First-principles data

formula & system & theory & remark & reaction energy (each species adsorbed separately) [eV] \\
\hline
formation of NiCl* and Cl* from NiCl₂* on the Ni/Si-terminated NiSi(111) slab with I preadsorbed at an areal density of 5.2 nm⁻² & A = 1.16 nm² & rev-vdW-DF2 & this method puts whole depositions too far uphill; the layer rearranges into a higher form than its reference, and a lower one may exist; it may split as it lands & -0.61 \\